DFT results

Within a collision-limit estimate on r2SCAN-D4//PBE0-D3(BJ), the gas-phase reaction Nb(SiMe3)Cl4 → NbCl4 + SiMe3 (remark: not checked against measurements) is found to have a log10 k_∞ (s⁻¹), upper bound, 200 °C of 2.6, a log10 k_∞ (s⁻¹), upper bound, 300 °C of 5.4 and a log10 k_∞ (s⁻¹), upper bound, 400 °C of 7.4.
Within B2GP-PLYP-D3(BJ)//ωB97X-D3(BJ), the gas-phase dissociative ionization e⁻ + Ti(NHMe)4 → Ti(NHMe)3 + NHMe⁺ (rearranged) + 2 e⁻ (remark: not checked against measurements) is found to have a 0 K thermochemical limit for the reaction of 9.61 eV.
A carbon monovacancy neighboring substitutional phosphorus on the carbon site (VC–PC) in 4H-silicon carbide (P6_3mc) (4H polytype, charge 0, spin 1/2, on the hexagonal site of C and the quasi-cubic site of C, about Cs symmetry, nucleus: P with 4 Si at 2.14 to 2.26 Å, part of the defect, 3.4 Å from the atom with the most spin) was studied in HSE06 (remark: this charge is never the stable one; the isotropic part lacks core polarization), where its A_iso(³¹P) equals -27.0 MHz and its ³¹P anisotropic hyperfine coupling constant b (A∥ = a + 2b) equals -1.34 MHz.
Within HISS, V_O in a-In-Zn-O (In:Zn = 1:1) (mean over samples, Fermi level at the conduction band minimum, against ½O2) (remark: a learned potential made the glass; not checked against measurements) is found to have an E_f + E_m (lowest formation energy, long-range migration barrier), q = +2 of 3.83 eV.
the gas-phase ion-pair formation e⁻ + GeH(OMe)2 → Ge(OMe)2⁺ (rearranged) + H⁻ + e⁻ was studied in ωB97M-V//ωB97X-D3(BJ) (remark: not checked against measurements), where its 0 K thermochemical limit for the reaction equals 9.13 eV.
adsorbed Al(CH3)3 on Mo(321) was studied in rev-vdW-DF2 (remark: this method missed its lab check; some starts fell apart, so it may be short-lived), where its E_ad (negative = bound) equals -2.46 eV and its E_form (ref. Al(s), CH4(g), H2(g)) equals -0.46 eV.
Within r2SCAN ΔSCF on r2SCAN+rVV10 geometries, a Mo atom (in ClMoO2; bonded to 2 O and Cl, and to 2 Si and Ti of the surface) of reacted MoO2Cl2 (split into ClMoO2 (on Si and Ti) and Cl (on Ti)) on pristine (001) facet of C54-type TiSi2 (adsorbed at an areal density of 0.64/nm²) (remark: not checked against measurements; the thin slab distorts; the surface is metastable, as it has a lower form; other products may be lower; less sure for a transition metal in a compound) is found to have a Mo 3d5/2 core-electron binding energy shift (ΔCEBE) from Mo attached to 2 O and 2 Cl in an isolated MoO2Cl2 molecule after adding the work function of the surface without adsorbate of -7.24 eV, an initial-state term of the Mo 3d5/2 BE shift against Mo with bonds to 2 O and 2 Cl in MoO2Cl2 vapour, after addition of the work function of the surface without the adsorbate of -3.15 eV and a final-state (screening) part of the Mo 3d5/2 shift (relative to Mo bonded to 2 O and 2 Cl in gaseous MoO2Cl2, after adding the adsorbate-free surface's work function) of -4.09 eV.
An O atom (bonded to 3 In; 3.42 Å from the defect) at interstitial H (charge +1; as a hydroxyl; nearest metals In at 2.5 Å, In at 2.6 Å, In at 2.7 Å, In at 2.8 Å and In at 3.0 Å) in am-In2O3 was studied in LAK on r2SCAN geometries (remark: such values missed their lab check; a learned potential made the glass), where its ¹⁷O C_Q equals 5.14 MHz.
Within transition-state theory on rev-vdW-DF2//r2SCAN+rVV10, the reaction Si-H* + SiCl4 → Si-SiCl3* + HCl on Si(110) slab with one H adsorbed on each Si atom of the top layer (10 Pa gas pressure, 1.25 nm² cell) (remark: this method missed its lab check on sticking probabilities; with estimated vibrations) is found to have a log10[k(250 °C)/s⁻¹] for the adsorbed precursor state reacting of -13.0.
the gas-phase reaction Zr(NMe2)3(dmp) → Zr(NMe2)3 + dmp (dmp: 3-dimethylaminopropyl) was studied in ωB97M(2)//PBE0-D3(BJ) (remark: not checked against measurements), where its reaction enthalpy for bond cleavage at 298 K equals 345.3 kJ/mol.
HfCl4 adsorbed on a full inhibitor layer of tris(dimethylamino)(methyl)silane (bound by SiMe(NMe2)3 → SiC5H15N2* + C2H6N*; 1.3 per nm²) on bare W(110) (1.48 nm² cell) was studied in transition-state theory on r2SCAN+rVV10 (remark: not checked against measurements; with estimated vibrations), where its Arrhenius activation energy E_a,des for desorption of the intact molecule, T = 250 °C equals 0.36 eV, its log10 of the attempt frequency for molecular desorption in s⁻¹ at 250 °C equals 16.5, its log10 of the molecular desorption rate constant in s⁻¹ at 150 °C equals 12.1 and its log10 of the molecular desorption rate constant in s⁻¹ at 250 °C equals 13.0.
Within PBEsol ΔSCF on r2SCAN+rVV10 geometries, a surface Al atom (bonded to 6 O; 0.7 Å below the adsorbate-free surface's top heavy atom) beside reacted SiH3Cl (split into SiH3 (on O) and Cl (on Al)) on Al2O3(0001) (α phase, clean surface) (adsorbed at an areal density of 0.73/nm²) (remark: its lab check passed, but had no case like this; other products may be lower) is found to have an E_B(Al 2p3/2) − E_B(substrate Al 2p3/2) of 0.07 eV.